Calculated properties

gaseous MgCp(NCO), name: (cyclopentadienyl)(isocyanato)magnesium; ωB97X-D3(BJ); Hirshfeld charge on the Mg atom 0.64 e; Hirshfeld charge on the cyclopentadienyl ligand -0.16 e; Hirshfeld charge on the isocyanato ligand -0.47 e
gaseous MgCl(NMe2)⁺, doublet, cation of: chloro(dimethylamido)magnesium; ωB97X-D3(BJ); Hirshfeld charge on the Mg atom 0.86 e; Hirshfeld charge on the Cl atom -0.29 e; Hirshfeld charge on the dimethylamido ligand 0.42 e; Hirshfeld spin population on the Mg atom 0.03; Hirshfeld spin population on the Cl atom 0.00; Hirshfeld spin population on the dimethylamido ligand 0.97